Computed values

La5SnGe2 in I4/mcm by DFT-r2SCAN => DOS at EF with SOC 0.85 per eV per atom
Nb6Mo5Pt in Immm by DFT-r2SCAN => DOS at EF with SOC 0.47 per eV per atom
hexagonal PtCaAs in P-6m2, no. 187 by DFT-r2SCAN => DOS at EF with SOC 0.54 per eV per atom
orthorhombic Ga2AuMgSr in Imm2, no. 44 by DFT-r2SCAN => DOS at EF with SOC 0.40 per eV per atom
YPt2Ge2 in P4/nmm by DFT-r2SCAN => DOS at EF with SOC 0.50 per eV per atom
monoclinic Hf5Sb in C2/m, no. 12 by DFT-r2SCAN => DOS at EF with SOC 0.76 per eV per atom
orthorhombic Au4La3Sr3 in Amm2, no. 38 by DFT-r2SCAN => DOS at EF with SOC 0.79 per eV per atom
monoclinic Rh6TaZr5 in C2/m, no. 12 by DFT-r2SCAN => DOS at EF with SOC 0.45 per eV per atom, SOC-corrected cohesive energy 6.41 eV/atom
tetragonal AlInAu2Li4 in P-4m2, no. 115 by DFT-r2SCAN => DOS at EF with SOC 0.29 per eV per atom
orthorhombic Y4LaTe5 in Immm, no. 71 by r²SCAN+rVV10 => DOS at EF with SOC 0.59 per eV per atom
orthorhombic IrCaSr2 in Pnma, no. 62 by DFT-r2SCAN => DOS at EF with SOC 0.46 per eV per atom
monoclinic ScAuSrSe3 in P21/m, no. 11 by DFT-r2SCAN => DOS at EF with SOC 0.006 per eV per atom
Cs4AgAuF in P21/m by DFT-r2SCAN => DOS at EF with SOC 0.68 per eV per atom
orthorhombic Pt5Co2Fe in Pbam, no. 55 by DFT-r2SCAN => DOS at EF with SOC 0.64 per eV per atom, SOC-corrected cohesive energy 5.14 eV/atom
tetragonal AlGa4Au3La2 in P-4m2, no. 115 by DFT-r2SCAN => DOS at EF with SOC 0.36 per eV per atom
tetragonal GaZn4Au3Sr2 in P-4m2, no. 115 by DFT-r2SCAN => DOS at EF with SOC 0.45 per eV per atom
hexagonal MnTaB4 in P6/mmm, no. 191 by DFT-r2SCAN => DOS at EF with SOC 0.28 per eV per atom, SOC-corrected cohesive energy 6.43 eV/atom
cubic BiGaZn in F-43m, no. 216 by DFT-r2SCAN => DOS at EF with SOC 0.07 per eV per atom
YMg5Pt6 in P2/m by DFT-r2SCAN => DOS at EF with SOC 0.25 per eV per atom, SOC-corrected cohesive energy 4.53 eV/atom
orthorhombic Ir3Rh3Ta2 in Pmmm, no. 47 by DFT-r2SCAN => DOS at EF with SOC 0.36 per eV per atom, SOC-corrected cohesive energy 6.95 eV/atom
tetragonal Pt3CaGe in P4mm, no. 99 by DFT-r2SCAN => DOS at EF with SOC 0.24 per eV per atom
HoPtAl in Pnma by DFT-r2SCAN => DOS at EF with SOC 0.43 per eV per atom
cubic OsMnTl2O6 in Fm-3m, no. 225 by r²SCAN+U => DOS at EF with SOC 0.06 per eV per atom
tetragonal Ni2PuSi2 in I4/mmm, no. 139 by DFT-r2SCAN => DOS at EF with SOC 1.09 per eV per atom
tetragonal CuPt2Fe in P4/mmm, no. 123 by DFT-r2SCAN => DOS at EF with SOC 0.54 per eV per atom, SOC-corrected cohesive energy 4.97 eV/atom
monoclinic FeHf3Si3 in C2/m, no. 12 by DFT-r2SCAN => DOS at EF with SOC 0.40 per eV per atom, SOC-corrected cohesive energy 6.01 eV/atom
rhombohedral Np3ScK2O12 in R-3m, no. 166 by DFT-r2SCAN => DOS at EF with SOC 0.53 per eV per atom
Tl2Mo9S11 in R-3 by DFT-r2SCAN => DOS at EF with SOC 0.39 per eV per atom
hexagonal Zn2AuRhBa4 in P-6m2, no. 187 by r²SCAN+rVV10 => DOS at EF with SOC 0.58 per eV per atom
monoclinic Zn7Au4Sr3 in C2/m, no. 12 by DFT-r2SCAN => DOS at EF with SOC 0.39 per eV per atom
trigonal Y3SbP2 in P-3m1, no. 164 by DFT-r2SCAN => DOS at EF with SOC 0.16 per eV per atom
TiTaW2 in F-43m by DFT-r2SCAN => DOS at EF with SOC 1.11 per eV per atom, SOC-corrected cohesive energy 6.85 eV/atom